Simulation summary

formula  method  remark  work of separation W_sep [J m-2]
Fm-3m Ag(111) on Fm-3m HfO2(110), fit 2  r2SCAN+rVV10  this method failed a lab check: work of separation  0.989